{"formula": "tetragonal In₃TiRh₄", "sg": "P4/mmm, no. 123", "xc": "WC", "DOS within ~0.2 eV of EF [states/eV per atom]": 0.476}
{"formula": "rhombohedral W₂TaVC₄", "sg": "R3̄m, no. 166", "xc": "DFT (LDA)", "DOS within ~0.2 eV of EF [states/eV per atom]": 0.487}